Calculated properties

Calculations on WPtS4 (P2/m) (at 0.5 GPa) with vdW-DF-cx yield a cell volume per atom of 18.1 Å³/atom.
With PBEsol, we obtain for cubic Fe3PdN (Pm-3m) a magnetic moment of 1.59 μB per atom.
With HSE06, we obtain for hexagonal AlBP2 (P-6m2) a calculated band gap of 0.80 eV.
With MACE-MPA-0 (machine-learned potential), we obtain for hexagonal CrAl5 (P6_322) a cell volume per atom of 14.7 Å³/atom.
Calculations on trigonal InAl7N8 (P3m1) with PBEsol yield a CBM effective mass of 0.47 m₀.
With PBEsol, we obtain for Rb2GeSe3 (C2/m) a smallest first-neighbour distance of selenium of 2.310 Å and a distance from selenium to the furthest atom in its first coordination sphere of 2.441 Å.
With PBEsol, we obtain for rhombohedral MgCd2ZnS4 (R3m) an elastic stiffness constant C13 of 44.08 GPa, an elastic stiffness constant C33 of 107.7 GPa, an elastic stiffness constant C44 of 16.73 GPa, a polycrystalline Poisson's ratio ν (Hill average) of 0.357, a longitudinal sound velocity vl (polycrystalline) of 4.718 km/s and a transverse elastic wave velocity in the polycrystal of 2.222 km/s.
Calculations on GeSi2N4 (Cc) (+1% biaxial strain in the (001) plane) with PBEsol yield a CBM effective mass of 0.43 m₀.
With r²SCAN+D3(BJ), we obtain for orthorhombic Se (Pbam) (remark: doubtful) an electronic DOS in a window of about ±0.2 eV centered on the Fermi energy of 0.495 states/eV per atom, an average electron speed at the Fermi level of 8.535 10⁵ m/s and an E − E(C2/m) of -11.72 meV atom⁻¹.
With mBJ, we obtain for orthorhombic Na2AuCuO4 (Amm2) a reciprocal of the direction-averaged inverse hole effective mass of 2.667 m₀.
Calculations on rhombohedral Na6ZnGa2 (R-3m) with PBEsol yield a volumetric mass density of 2.420 g/cm^3, an average nearest-neighbor distance of 2.883 Å, a lattice parameter a of 5.299 Å, a c-axis lattice parameter of 29.01 Å and a mean first-shell distance ⟨R⟩ for the Ga site of 2.431 Å.
With PBE, we obtain for NaMoO2 (R-3m) (+1.2% biaxial strain in the (0001) plane) a cell volume per atom of 10.7 Å³/atom.